DFT results

- Yb6O6Se2S [P-31m]: HSE06 average volume per atom 15.8 Å3/atom
- europium hydride chloride [P4/nmm]: PBEsol average volume per atom 17.4 Å3/atom
- FrAgSnCl<sub>6</sub> [P312]: r2SCAN average volume per atom 35.6 Å3/atom
- Au<sub>6</sub>MgCu<sub>7</sub> [Amm2]: r2SCAN average volume per atom 14.5 Å3/atom
- Ca<sub>3</sub>PbGe<sub>2</sub>O<sub>8</sub> [C2]: r2SCAN average volume per atom 14.5 Å3/atom
- Rb2SrSn2Se4 [C2/m]: r2SCAN average volume per atom 33.4 Å3/atom
- Ni<sub>3</sub>Sn<sub>2</sub> [R-3m]: SevenNet-l3i5 (machine-learned potential) average volume per atom 15.6 Å3/atom
- ZrAg<sub>4</sub> [I4/m]: MEAM (force field) (remark: doubtful: it relaxed to a cell whose proportions differ from the given one's by over 8%) average volume per atom 18.1 Å3/atom
- BaCa<sub>2</sub>MgSnSiO<sub>8</sub> [P3]: HSE06 average volume per atom 13.5 Å3/atom
- TaNb<sub>2</sub>W<sub>8</sub> [C2/m]: PBEsol average volume per atom 16.1 Å3/atom
- WMo<sub>2</sub>NbC<sub>4</sub> [Imm2]: PBEsol average volume per atom 10.5 Å3/atom
- Ba6PtS5 [C2/m]: r2SCAN average volume per atom 33.1 Å3/atom